- amorphous Ga-Zn oxide (Ga:Zn = 2:1), Ga atom (bonded to 5 O; 3.42 Å from the defect) at an O vacancy holding two H (charge 0; as two H on metals; the missing O was bonded to 2 Ga and 2 Zn; nearest metals Ga at 2.2 Å, Ga at 2.4 Å, Zn at 2.5 Å, Zn at 2.6 Å and Ga at 3.6 Å): DFT-r2SCAN (remark: such values missed their lab check; a learned potential made the glass) quadrupole coupling C_Q of ⁷¹Ga -14.5 MHz, field-gradient asymmetry η 0.79
- amorphous In-Ga oxide (In:Ga = 1:2), Ga atom (bonded to 4 O; 3.51 Å from the defect) at interstitial H (charge +1; as a hydroxyl; nearest metals Ga at 2.3 Å, In at 2.7 Å, Ga at 3.1 Å, In at 3.3 Å and Ga at 3.3 Å): DFT-r2SCAN (remark: such values missed their lab check; a learned potential made the glass) quadrupole coupling C_Q of ⁷¹Ga -11.3 MHz, field-gradient asymmetry η 0.29
- amorphous Ga2O3, Ga atom (bonded to 4 O at 1.77 to 1.90 Å), pristine structure from quench run 8: DFT-r2SCAN (remark: such values missed their lab check; a learned potential made the glass) quadrupole coupling C_Q of ⁷¹Ga 20.3 MHz, field-gradient asymmetry η 0.73
- amorphous In-Ga-O with In:Ga = 1:5, Ga atom (bonded to 4 O at 1.78 to 1.91 Å), pristine structure from quench run 3: HSE06 on r2SCAN geometries (remark: such values missed their lab check; a learned potential made the glass) quadrupole coupling C_Q of ⁷¹Ga 22.0 MHz
- amorphous Ga-Zn oxide (Ga:Zn = 5:1), Ga atom (with a share of the trapped electrons; neighbours O at 1.86, 1.87 and 1.94 Å; nearest metal Ga at 2.41 Å; 3.94 Å from the defect) at interstitial H (charge -1; as a hydroxyl; nearest metals Ga at 2.4 Å, Ga at 2.5 Å, Ga at 2.6 Å, Ga at 3.1 Å and Ga at 3.2 Å): HSE06 on r2SCAN geometries (remark: such values missed their lab check; a learned potential made the glass; metals trap two of the electrons; includes a lasting rearrangement of the glass) quadrupole coupling C_Q of ⁷¹Ga -19.0 MHz, field-gradient asymmetry η 0.32